* triclinic C16H15N3O (P-1, no. 2): r²SCAN+rVV10 shifted to the HSE06 gap onset of direct absorption at 1 per μm 3.54 eV, calculated onset above band gap 0.05 eV, onset of direct absorption at 10 per μm 4.83 eV, direct absorption at 589 nm 0.00 per μm, efficiency of an ideal solar cell 0.5 μm thick by direct absorption 1.0 %
* La4PtPSe2 (P2/m): r²SCAN+rVV10 plasma frequency 2.33 eV, rms Fermi velocity 2.87 ×10⁵ m/s, resistivity times mean free path 27.4 ×10⁻¹⁶ Ω m², lowest plasma frequency 1.80 eV, highest plasma frequency 2.85 eV, resistivity times mean free path along best axis 18.8 ×10⁻¹⁶ Ω m²
* monoclinic Sr2PdUO6 (C2/m, no. 12): r2SCAN meta-GGA electron mass (along b) 1.6 m_e, electron mass (along c) 1.7 m_e
* tetragonal DyCuSb2 (P4/nmm, no. 129): r2SCAN meta-GGA resistivity times mean free path along worst axis 59.4 ×10⁻¹⁶ Ω m²